Computed values

| Compound | Symmetry | Functional | Plasma frequency ω_p [eV] | v_F,rms [×10⁵ m/s] | λ × ρ_0 [×10⁻¹⁶ Ω m²] | Minimum plasma frequency [eV] | Maximum plasma frequency [eV] | Resistivity scaling figure of merit ρλ for the best axis [×10⁻¹⁶ Ω m²] |
|---|---|---|---|---|---|---|---|---|
| AgPd5La2 | I4/mmm | r2SCAN | 4.20 | 9.32 | 26.2 | 4.02 | 4.28 | 25.2 |